At the mBJ level, CdSnSiGeO7 (P1) (-2.4% uniaxial deformation along [010]) (remark: doubtful) shows a directionally averaged hole effective mass (harmonic mean) of 2.215 m_0. At the r2SCAN level, Cd3ZnS4 (Cm) shows a directionally averaged hole effective mass (harmonic mean) of 0.427 m_0. At the PBE level, HfSiO4 (hafnium orthosilicate) (I41md) shows a directionally averaged hole effective mass (harmonic mean) of 1.827 m_0. At the GLLB-SC level, MgZnO2 (Pm) (+2% biaxial strain in the (010) plane, other dimensions held) shows a directionally averaged hole effective mass (harmonic mean) of 1.137 m_0. At the PW91 level, rhombohedral aluminium carbide ((0001) in-plane biaxial strain of +1.6%) shows a directionally averaged hole effective mass (harmonic mean) of 0.699 m_0, an E_strain of 7.438 meV atom⁻¹ and an avg. in-plane stress (+ = tension) of 6.222 GPa. According to PBE, Al2TaNbO8 (Cm) (+1% biaxial strain in the (010) plane) (remark: doubtful) has a directionally averaged hole effective mass (harmonic mean) of 2.992 m_0. At the optB88-vdW level, CsKHCl (P4mm) (+2.4% uniaxial strain along [001]) shows a directionally averaged hole effective mass (harmonic mean) of 1.334 m_0, an E_strain of 1.443 meV atom⁻¹ and a uniaxial stress (+ tensile, − compressive) of 0.566 GPa. According to PBE+D3, MgHgAs2O7 (C2) (remark: doubtful: the cell isn't fully relaxed) has a directionally averaged hole effective mass (harmonic mean) of 2.459 m_0.